{"compound": "ZrO₂:Sr (Pca2₁, 9.38% cation-site substitution, 4.69% of O sites vacant for charge balance)", "system": "zero external stress, random alloy modelled by one Zr₂₉Sr₃O₆₁ SQS", "method": "GGA-PBEsol", "remark": "not checked against measurements", "computed band gap (counting any defect levels) [eV]": 3.54}
{"compound": "rutile SnO₂", "system": "point defect Sc_Sn, direction-averaged, q = -1, n_def = 1e20 cm⁻³, carrier-phonon scattering not included", "method": "r²SCAN + T-matrix and Boltzmann transport", "remark": "this method missed its lab check on dopants that give free carriers; the defect's scattering is probably a little low", "lattice thermal conductivity κ_L at 300 K including only the force-constant perturbation of the defect [W/(m K)]": 43.4}
{"compound": "hydrolysis of the Ge–Si bond in the SiGe cluster model Ge(SiH₃)₃-SiH₃ by H2O in aqueous solution", "system": "3 additional explicit water molecules, pure water, direct pathway without an adduct, not the lowest path found", "method": "ωB97M-V/SMD//B3LYP-D4", "remark": "this method missed its lab check; ωB97M-V's barriers for Ge and SiGe are far above those from measured etch rates", "Δ‡G at 25 °C (greatest increase from the reactants or any preceding local minimum) [kJ mol⁻¹]": 227.2}
{"compound": "β-Ga2O3", "space_group": "C2/m", "system": "C on O's site, charge -1, at a 3-fold site of O, Cs symmetry, local vibrational mode: the highest of 2", "method": "r²SCAN", "remark": "its lab check passed, but had no case like this", "harmonic vibrational frequency [cm-1]": 901, "harmonic LVM frequency (defect carbon as ¹³C instead of ¹²C) [cm-1]": 870}